Calculated properties

RbAlHf2S4O2 (space group Cmmm); LDA (remark: doubtful: the cell and its end members may not have kept one structure); excess enthalpy over a mechanical mixture of P4/mmm RbAlHf₂O₆ and P4/mmm RbAlHf₂S₆ -21.60 meV/atom
ordered Zr₀.₅Ti₀.₅N (space group R3̄m, rhombohedral), substitutional Mo on the Ti site (MoTi), 1 in 7; PBE; substitution energy E_sub 2.76 eV
PdTiSi₂ (space group Pmn2₁, orthorhombic); PET-OMat-S (machine-learned potential); mean atomic volume 14.5 A^3/atom
Co₂Pd (space group P3̄m1, trigonal), (101̄0) slab, 6.8 Å film; MEAM (force field); surface formation energy 2.01 J/m²
NbTaTiC₃ (space group I4mm, tetragonal), (110) slab, 6.7 Å film; PBE; average DOS within approximately ±0.2 eV of the Fermi level 0.246 states/eV per atom
Gd2O2Se (space group P-3m1); LAK; maximum local spin moment 6.704 μB
calcium difluoride (space group Pnma, orthorhombic), (010) slab, 7.1 Å film; PBEsol; surface formation energy 0.57 J/m²; vs observed: CaF2 (fluorite, Fm-3m): surface energy = 0.45 J/m² (controlled cleavage)
4H-carborundum, (101̄0) slab, 10.7 Å film, hydrogen-capped; PBE; theoretical band gap Eg 2.84 eV; vs observed: bulk SiC (4H, P63mc): band gap = 3.26 eV (indirect)
Mo₄TaSc (space group F4̄3m, cubic), substitutional Hf on the Sc site (HfSc), 1 in 4; WC; average DOS within approximately ±0.4 eV of the Fermi level 0.578 states/eV per atom
NiPtSi₂ (space group Pmn2₁, orthorhombic); PBE; average DOS within approximately ±0.4 eV of the Fermi level 0.295 states/eV per atom
ordered Mg₀.₅Zn₀.₅O (space group Pmc2₁, orthorhombic), substitutional Ag on the Mg site (AgMg), 1 in 8; r2SCAN; length of lattice vector a 3.294 Å; cell parameter along the b axis 5.602 Å; unit-cell edge length c 5.211 Å; mean dopant–neighbour distance over the 4 closest atoms 2.206 Å; lattice volume change on a per-atom basis 1.797 %
bcc elemental potassium, (110) slab, 7.5 Å film; PBE; surface formation energy 0.10 J/m²; vs observed: K (Im-3m): mean surface energy = 0.12 J/m²
AgNiY₂Mg (space group Cmmm, orthorhombic); PBEsol; formation energy from the elements -0.36 eV/atom
InScO₃ (space group R3c, rhombohedral), (112̄0) slab, 10.8 Å film; PBEsol; mean distance to the closest neighbouring atom 2.045 Å; film thickness measured between the outermost atomic centers 10.04 Å; minimum interatomic distance 1.908 Å
Si2N2O (space group Cmc21), Ga substituting for Si, 25% Ga; PBEsol; theoretical largest gap near EF 4.434 eV; theoretical ε(lowest unoccupied) − ε(highest occupied) 0.000 eV
fluorite-type PtAl2 (space group Fm-3m); PBEsol; average DOS within approximately ±0.2 eV of the Fermi level 0.393 states/eV per atom; avg. Fermi velocity vF 9.949 10⁵ m/s